DFT results

We ran r2SCAN+rVV10 on the reaction O-SiMe3* + H2O2 → O-SiMe2(OMe)* + H2O (oxidant's insertion; following O-H* + SiMe3(NMe2) → O-SiMe3* + HNMe2; the grafted Si is bonded to one O of the surface) on hydroxylated (101) surface of α-cristobalite SiO<sub>2</sub>, 4.9 OH nm⁻², all single silanols (1.63 nm² supercell) (remark: not checked against measurements) and found that its E<sub>a</sub> from the adsorbed state is 1.28 eV, its energy of the transition state above the separated reactants is 0.53 eV and its reverse activation barrier measured from the adsorbed final state is 4.85 eV.

When a native O interstitial in alpha-Al<sub>2</sub>O<sub>3</sub> [No. 167] (ground-state configuration in each charge state) is calculated with DD-r2SCAN (remark: not checked against measurements), the P<sub>min</sub> (q = 0), lowest principal value of the elastic dipole tensor P<sub>ij</sub> (P > 0 for expansion) is 10.0 eV, the P<sub>2</sub> (q = 0), elastic dipole tensor eigenvalue with P<sub>1</sub> ≤ P<sub>2</sub> ≤ P<sub>3</sub> (positive for expansion) is 11.1 eV and the P<sub>1</sub> in the 0 charge state (elastic dipole principal values ordered P<sub>1</sub> ≥ P<sub>2</sub> ≥ P<sub>3</sub>, positive for dilatation of the crystal) is 18.0 eV.

We ran RPBE//rev-vdW-DF2 on the reaction SiH4* → SiH3* + H* on Ru(10-11) (remark: a stray imaginary mode, so a lower structure may lie near; it probably has a faster way to split; no saddle was found on the path; further bonds break past the saddle) and found that its ΔE<sub>max</sub> of the proposed path vs. adsorbed reactant is 0.00 eV and its peak energy of the proposed reaction pathway with respect to the gaseous reactant is -1.60 eV.

We ran r2SCAN+rVV10 on an unsupported (111) nanosheet of 3 cation layers taken from the cubic P-43m polymorph of ZrO<sub>2</sub> (adsorbate-free, no symmetry breaking allowed) (remark: not checked against measurements; keeps its phase only while its symmetry is held) and found that its effective CN in cation plane 1, counted from the surface of higher vacuum energy is 6.5, its effective CN in cation plane 2, counted from the surface of higher vacuum energy is 7.5 and its effective CN in cation plane 3, counted from the surface of higher vacuum energy is 6.4.

When COOH adsorbed on Mo(110) precovered with 10.7 F per nm² (1.12 nm² cell) is calculated with r2SCAN+rVV10//rev-vdW-DF2 (remark: the same calculation in rev-vdW-DF2 missed its lab check on clean surfaces; the layer rearranges into a higher form than its reference, and a lower one may exist; the layer has a lower arrangement that the search missed), the formation energy E<sub>f</sub> with respect to gaseous H<sub>2</sub>O, CH<sub>4</sub> and H<sub>2</sub> is 0.63 eV and the change in adsorbate binding energy from the clean surface (positive = weakened, negative = strengthened) is 0.02 eV.

We ran rev-vdW-DF2 on Al(CH3CH(CH2)CH3)Cp adsorbed on Al-terminated Al3Ti(110) (remark: some starts fell apart, so it may be short-lived) and found that its net Bader charge of the adsorbate is -0.47 e, its adsorbate-induced work function change, one adsorbate per 1.87 nm² is -0.27 eV and its highest unscaled harmonic adsorbate frequency ω<sub>max</sub> is 3133 cm-1.

We ran harmonic transition-state theory on RPBE//rev-vdW-DF2 on the reaction H2O* + F* → HF* + OH* on Rh(111) and found that its log10 of the reverse reaction rate per site in s⁻¹ at unit coverages and 300 °C is 12.0.

We ran r2SCAN ΔSCF on r2SCAN+rVV10 geometries on an O atom (in C6H15O3Si; bonded to C and Si) of reacted Si(OEt)4 (split into C6H15O3Si (on W) and C2H5O (on W)) on bare W(110) (coverage 0.88 per nm²) (remark: not checked against measurements; other products may be lower) and found that its core-level O 1s binding-energy shift (relative to O bonded to C and Si in gaseous Si(OEt)4, after adding the adsorbate-free surface's work function) is -0.75 eV, its initial-state part of the O 1s shift (relative to O bonded to C and Si in gaseous Si(OEt)4, after adding the adsorbate-free surface's work function) is 1.39 eV and its final-state (screening) part of the O 1s shift (relative to O bonded to C and Si in gaseous Si(OEt)4, after adding the adsorbate-free surface's work function) is -2.14 eV.

We ran r2SCAN on an O atom (bonded to 3 Ga; 3.62 Å from the defect) (the lower in shift of 2 such) at an O vacancy holding one H (charge -1; as H on metal; the missing O was bonded to 3 Ga; nearest metals Ga at 1.7 Å, Ga at 1.8 Å, Ga at 2.5 Å, Ga at 3.0 Å and Ga at 3.7 Å) in amorphous Ga2O3 (remark: not checked against measurements; a learned potential made the glass; metals trap two of the electrons, and in HSE06 such forms are almost never as stable as charge +1; without the cell's charged background, about 0.2 eV higher per unit of positive charge; with the core hole its sign may differ) and found that its O 1s BE shift (initial state only) vs. mean O BE of the defect-free film is -0.58 eV and its ΔE<sub>B</sub>(O 1s, initial state) with respect to the same site in the defect-free cell is -0.22 eV.

When the TaSi<sub>2</sub>(10-12) slab with one Pt atom substituted at the Ta site 0.8 Å below its Si-terminated surface is calculated with BEEF-vdW on rescaled rev-vdW-DF2 geometries (remark: the same calculation in rev-vdW-DF2 missed its lab check on pure metals), the substitutional formation energy E<sub>form</sub> (Pt supplied by solid platinum, Ta removed to solid tantalum) is 0.21 eV and the energy of segregation from the corresponding site 4.2 Å deep to this site (negative if favorable) is -1.52 eV.

We ran RPBE on Cl on Al's site in Al3Ni [Pnma] (the 4c Al site) (remark: not checked against measurements) and found that its ΔE<sub>f</sub> relative to the most stable Cl site (Al-rich limit set by E<sub>f</sub> = 0 for a native defect) is 0.64 eV, its ΔE<sub>f</sub> relative to the most stable Cl site (Ni-rich limit set by E<sub>f</sub> = 0 for a native defect) is 0.00 eV and its relative formation energy of Cl (most stable site = 0) at chemical potentials midway between the two limits is 0.00 eV.

When Si<sub>3</sub>N<sub>4</sub>(10-10) (β phase, clean surface + 3.0 adsorbed HCl per nm²) (1.32 nm² supercell) is calculated with HSE06//r2SCAN+rVV10 (remark: a rebuilt layer, which a real surface needn't reach), the vacuum-referenced VBM of the slab's upper half is -6.48 eV and the LUMO level of the upper half of the slab relative to vacuum is -2.11 eV.

When gaseous AlI2⁺ (singlet, cation of: aluminium diiodide) is calculated with ωB97X-D3(BJ), the zero-point energy is 0.062 eV.

We ran harmonic transition-state theory on rev-vdW-DF2 on H loss from CH<sub>3</sub>CH(CH<sub>3</sub>)OH* to give CH<sub>3</sub>CH(CH<sub>3</sub>)O* and H* on Si-terminated C49-TiSi<sub>2</sub>(021) (a axis shortest, b axis longest) (remark: this method missed its lab check on barriers) and found that its log10 of the rate constant of the forward reaction in s⁻¹ at 200 °C is 10.0, its log10 of the rate constant of the forward reaction in s⁻¹ at 300 °C is 10.4, its log10 of the rate constant of the forward reaction in s⁻¹ at 400 °C is 10.7, its log10 of the reverse reaction rate per site in s⁻¹ at unit coverages and 300 °C is -2.4 and its log₁₀ of the surface reaction probability per collision from the gas phase at 300 °C is -0.9.

When AlClI<sub>2</sub>_ads → AlI<sub>2</sub>_ads + Cl_ads on aluminum-terminated theta-phase CuAl<sub>2</sub>(001) is calculated with harmonic transition-state theory on RPBE//rev-vdW-DF2, the log10 of the rate constant of the forward reaction in s⁻¹ at 200 °C is 9.0, the log10 of the rate constant of the forward reaction in s⁻¹ at 300 °C is 9.6, the log10 of the rate constant of the forward reaction in s⁻¹ at 400 °C is 10.1, the log10 of the reverse reaction rate per site in s⁻¹ at unit coverages and 300 °C is 9.6 and the log₁₀ of the surface reaction probability per collision from the gas phase at 300 °C is 0.0.

When the reaction H2O* → OH* + H* on Si-terminated CoSi2(111) precovered with 5.4 SiCl per nm² (1.12 nm² cell) is calculated with harmonic transition-state theory on optB88-vdW//rev-vdW-DF2 (remark: the same calculation in rev-vdW-DF2 missed its lab check on clean surfaces' barriers), the log10 of the rate constant of the forward reaction in s⁻¹ at 200 °C is 10.0, the log10 of the rate constant of the forward reaction in s⁻¹ at 300 °C is 10.5, the log10 of the rate constant of the forward reaction in s⁻¹ at 400 °C is 10.8 and the log10 of the reverse reaction rate per site in s⁻¹ at unit coverages and 300 °C is 4.9.